Q: What does r2SCAN+rVV10 give for LaMgSb2 (P4/nmm)?
A: The R(450 nm) is 46 %, the R(550 nm) is 35 %, the R(633 nm) is 34 % and the R(650 nm) is 36 %.

Task: estimate the r²SCAN result for Ba12 Ca1 Sr3 (P4/mmm, No. 123).
Answer: theoretical bandgap energy 0.00 eV